Calculated properties

Zr3NbZn2 in P4/mmm by HSE06 -> density of states within about 0.2 eV of the Fermi level 0.785 states/eV per atom, shear modulus (Hill average) 25.44 GPa, Young's modulus (Hill average) 70.73 GPa, elastic constant C11 123.6 GPa, elastic constant C12 119.3 GPa, elastic constant C13 90.26 GPa
H2In2SeTe in P-6m2, no. 187 by MS2 -> density of states within about 0.2 eV of the Fermi level 0.351 states/eV per atom
L12 CrPd3 in Pm-3m by LDA (remark: not the ground state) -> density of states within about 0.2 eV of the Fermi level 1.407 states/eV per atom, mean Fermi velocity 2.466 10⁵ m/s, spin polarisation near the Fermi level 60.51 %, largest spin moment on one atom 2.556 μB
CuRu2 in P-6m2, no. 187, lattice fixed to that of Ru2Rh by PBEsol+SOC -> density of states within about 0.2 eV of the Fermi level 0.861 states/eV per atom, largest spin moment on one atom 0.464 μB, largest orbital moment on one atom, in size 0.015 μB
B2CIr2Y in I4/mmm, no. 139 by PBEsol -> density of states within about 0.2 eV of the Fermi level 0.324 states/eV per atom, shear modulus (Hill average) 66.14 GPa, Young's modulus (Hill average) 182.0 GPa, elastic constant C11 361.4 GPa, elastic constant C12 191.6 GPa, elastic constant C13 186.9 GPa
Al2IrPt2 in P-3m1, no. 164, at a pressure of 5 GPa by vdW-DF3-opt1 -> density of states within about 0.2 eV of the Fermi level 0.238 states/eV per atom
ordered PbGe0.5Si0.5 in P3m1, no. 156 by LDA -> density of states within about 0.2 eV of the Fermi level 0.372 states/eV per atom
NiRu3Y2 in R-3m, no. 166, lattice fixed to that of Sc2Ru3Ni by optB88-vdW -> density of states within about 0.2 eV of the Fermi level 0.638 states/eV per atom